Computed values

Crystal & System & Method & Remark & Preferred charge state in the p-type limit (Fermi level at the GaAs VBM) [e] & Most stable defect charge when the Fermi energy is at the bottom of the GaAs conduction band [e] \\
\hline
H interstitial near the interface between HfO2 and Ga-terminated GaAs(001) & 2.5 Å into the GaAs from interface 2, the lower cation-terminated (001) face of GaAs against HfO2, bonded to 1 As at charge +1, bonded to 1 Ga at charge -1 & TASK & one site in one model; shallow levels aren't counted; its depth differs with its charge & 1 & -1 \\
a Ga vacancy near the interface of Al2O3 on Ga-terminated GaAs(001) & 0.1 Å into the GaAs from interface 1, the upper cation-terminated (001) face of GaAs against Al2O3, at a site bonded to 2 As + 3 O & TASK & one site in one model; shallow levels aren't counted; includes a wider rearrangement of the stack & 0.00 & -3 \\